First-principles data

r²SCAN predicts that the (201) surface of CuO [P42/mmc] (ending in O over Cu and, on the other side, ending in Cu over O) has a mean specific surface energy of 1.07 J/m^2 and a mean direction-averaged surface stress (tensile positive) of 2.0 N/m.
r²SCAN gives the hexagonal Y₁₀In₃Sn₃ (10-11) surface [#189] (outermost layer Y, subsurface In, Y, YSn, Y, In, Y, Y and Sn and, on the other side, outermost layer Y, subsurface YSn) a mean specific surface energy of 1.17 J/m^2 and a mean direction-averaged surface stress (tensile positive) of 0.7 N/m.